DFT results

- Ag3SI in R3, Te substituting for I, 1 in 9: optB88-vdW net spin moment of the cell 0.975 μB, largest spin moment on one atom 0.143 μB
- La₂ScPd₄Sb₃ in P4̄m2, no. 115, Ag_Pd center (site 2 of 3), 25% Ag: SCAN density of states within about 0.4 eV of the Fermi level 0.426 states/eV per atom
- CaGa2Al in Pnma: r2SCAN density of states within about 0.4 eV of the Fermi level 0.289 states/eV per atom
- Ti2NiP in P21/m: PBEsol volume 13.6 Å³/atom
- gamma-MoC in P6̄m2, no. 187, Li_Mo center, 1 in 18: HISS density of states within about 0.4 eV of the Fermi level 0.175 states/eV per atom
- Sc₄RhPt₂Pd in R3̄m, no. 166, neutral V_Sc center (next to 3 Pd, 4 Pt and 1 Rh), 32-atom cell, from the pure elements: HSE06 (remark: doubtful: it includes the strain energy of another functional's geometry) defect formation energy 3.01 eV
- Ir4Rh5 in I4/mmm, (110) surface, 11.4 Å film: MS1 calculated band gap 0.00 eV
- InAlS₃ in C2/m, no. 12: r²SCAN+D3(BJ) hole mass (harmonic mean over directions) 2.138 m_e
- Ta₂InSe₂S₂(100) surface in Imm2, no. 44, 6.8 Å film: r²SCAN+SOC (remark: doubtful: it includes the strain energy of another functional's geometry) surface energy 0.88 J/m2
- Au₂Sb in P6₃/mmc, no. 194, Sn_Sb center, 1 in 8: r²SCAN+D3(BJ) density of states within about 0.4 eV of the Fermi level 0.353 states/eV per atom
- Ta₅W₄Ru(110) surface in P4/mmm, no. 123, 6.8 Å film: rev-vdW-DF2 work function 5.07 eV
- TaFeGe(010) surface in Pnma, no. 62, 3.8 Å film: TM net moment 0.41 μB/atom
- Ti₂Mo₂Rh in I4/mmm, no. 139, Nb_Mo center, 1 in 10: MACE-MPA-0 (machine-learned potential) substitution energy 0.07 eV
- MnPd₂Ga, film with its surfaces parallel to the (100) planes, about 8 Å thick ({110} on the underlying tetragonal axes), with In for the outermost Ga: r2SCAN work function 4.32 eV
- In₅GaAs₂Sb₄(100) surface in C2, no. 5, 13.4 Å film: HSE06 ionization energy 4.86 eV
- FePdSb4 in P21/c, (010) surface, 6.4 Å film: r2SCAN mean distance to the nearest neighbour 2.467 Å, distance between the film's outermost nuclei 4.685 Å, shortest distance between two atoms 2.430 Å
- Rb₂KOCl(110) surface in Cmcm, no. 63, 3.9 Å film: HSE06 surface energy 0.23 J/m2
- NbWMo4 in Cmm2, (100) surface, 6.3 Å film: r2SCAN density of states within about 0.2 eV of the Fermi level 0.925 states/eV per atom
- AlBiSe in P21/m, sheet, 2 layers: LDA ionization energy 4.63 eV
- HgZn₃S₃Te in P3m1, no. 156: HLE17 calculated widest gap near the Fermi level 0.576 eV, calculated gap between filled and empty levels 0.576 eV
- BaCoSi₂, film with its surfaces parallel to the (100) planes, about 10 Å thick (on the ordered crystal's own axes), with Sr for the outermost Ba: r2SCAN density of states within about 0.2 eV of the Fermi level 0.679 states/eV per atom
- CaCoNiSi₂ in I4̄m2, no. 119: HSE06 density of states within about 0.2 eV of the Fermi level 0.494 states/eV per atom
- Ge₃Sn₃Si₂ in Cm, no. 8: SevenNet-l3i5 (machine-learned potential) volume 26.5 Å³/atom
- PtPd₅As in P4/mmm, no. 123: r2SCAN density of states within about 0.4 eV of the Fermi level 0.745 states/eV per atom
- TlCrO₂Cl₂ in Pmm2, no. 25, two-dimensional crystal, 2 layers: HSE06 calculated band gap 1.66 eV
- PrRuSi₂ in P2₁/m, no. 11: HISS density of states within about 0.2 eV of the Fermi level 0.279 states/eV per atom, spin polarisation near the Fermi level -4.05 %, largest spin moment on one atom 1.992 μB
- HfNb₂Cr₂N₅ in R3m, no. 160, Fe_Cr center (site 1 of 2), 1 in 8: PET-OMat-S (machine-learned potential) substitution energy 1.27 eV
- Hf₂CSi in P6₃/mmc, no. 194: r2SCAN volume 15.5 Å³/atom
- Nb6Mn5Ru in Immm, (001) surface, 19.4 Å film: HSE06 calculated band gap 0.00 eV
- TiTa₅Al₂C₄ in P3̄m1, no. 164, neutral Ta_Al center, 48-atom cell: HSE06 density of states within about 0.4 eV of the Fermi level 0.224 states/eV per atom
- Cs₂RuO₂Cl₄(100) surface in I4/mmm, no. 139, 3.6 Å film: PBEsol electron affinity 4.76 eV
- MgNi₂P₂(100) surface in I4/mmm, no. 139, 11.5 Å film: LDA calculated band gap 0.00 eV